DFT results

Calculations on L12 Mn3Ge (space group Pm-3m) (ε_biax = -2% in the (001) plane) with PET-OMat-S (machine-learned potential) yield a lowest optical phonon at the zone centre (negative if imaginary) of 194.6 cm⁻¹.
Calculations on K2NaAuO (space group P4/mmm) with SOGGA11 yield a shear modulus (Hill average) of 9.50 GPa, a Young's modulus (Hill average) of 23.55 GPa, an elastic constant C11 of 24.50 GPa, an elastic constant C12 of 8.49 GPa and an elastic constant C13 of 9.45 GPa.
Calculations on Ta2CN (space group P3m1) with DFT-LDA yield a computed band gap of 0.00 eV.
With DFT (r2SCAN), we obtain for delafossite PdCoO2 (under uniaxial strain of -0.75% in the [1-100] direction) a mean transverse strain of 0.196 %.
Calculations on ordered W0.5Mo0.5Si (space group P4mm) with AM05 yield a density of states within about 0.2 eV of the Fermi level of 0.299 states/eV per atom and a mean Fermi velocity of 4.291 10⁵ m/s.
Calculations on K2Na2SeTe (space group P4mm) with DFT (r2SCAN) yield a formation energy of -1.25 eV per atom.
Calculations on Cs2Be2Br3Cl3 (space group P1) with DFT (r2SCAN) yield a static dielectric constant of 5.1.
With GAM, we obtain for In5AlP4Sb2 (space group P3m1) (under uniaxial strain of -1.5% in the [1-100] direction) a lowest optical phonon at the zone centre (negative if imaginary) of 26.58 cm⁻¹.